formula	symmetry	case	method	result	experiment
SrBaRu2O6	No. 123	biaxially strained by -1.5% in the (001) plane	PBEsol	a-axis length 3.888 Å; cell length c 7.985 Å; mass density 7.197 g/cm3; average nearest-neighbor distance 2.115 Å; shortest Sr–X distance (X in the first shell) 2.741 Å; longest Sr bond length in the first coordination shell 2.749 Å	-
Pb2TiSnO6	Pmm2	-2.4% biaxial strain in the (001) plane	PBEsol	a-axis length 3.902 Å; b 7.738 Å; cell length c 4.413 Å; mass density 8.438 g/cm3; average nearest-neighbor distance 2.033 Å; shortest O–X distance (X in the first shell) 1.749 Å	-
PdNi5	No. 155	spin-unpolarized	PBE	a-axis length 4.399 Å; cell length c 12.55 Å; mass density 9.472 g/cm3; average nearest-neighbor distance 2.514 Å	-
rocksalt vanadium carbide	No. 225	-	PBE	a-axis length 4.154 Å; mass density 5.834 g/cm3; average nearest-neighbor distance 2.077 Å	a = 4.173 Å (B1), density = 5.77 g/cm³ (face-centred cubic)
palladium silicide	No. 194	under 4.5 GPa	r²SCAN	a-axis length 4.147 Å; cell length c 5.565 Å; mass density 9.651 g/cm3; average nearest-neighbor distance 2.519 Å; shortest Pd–X distance (X in the first shell) 2.395 Å; longest Pd bond length in the first coordination shell 2.783 Å	Pd2Si (P-62m) at ambient pressure: density = 9.59 g/cm³
Mg3ZnSe4	No. 166	-	PBEsol	a-axis length 3.823 Å; cell length c 37.45 Å; mass density 4.772 g/cm3; average nearest-neighbor distance 2.692 Å; shortest Zn–X distance (X in the first shell) 2.657 Å; longest Zn bond length in the first coordination shell 2.657 Å	-
SiO2	C2	-	PBEsol	a-axis length 7.626 Å; b 11.99 Å; cell length c 4.932 Å; mass density 1.934 g/cm3; average nearest-neighbor distance 1.621 Å; angle between the a and c axes of the conventional cell 113.8 deg	SiO2 (amorphous, fused quartz glass): density = 2.2 g/cm³ (293 K)
IrCu2	P-3m1	-	PBE	a-axis length 2.663 Å; cell length c 6.383 Å; mass density 13.52 g/cm3; average nearest-neighbor distance 2.585 Å; shortest Cu–X distance (X in the first shell) 2.546 Å; longest Cu bond length in the first coordination shell 2.665 Å	-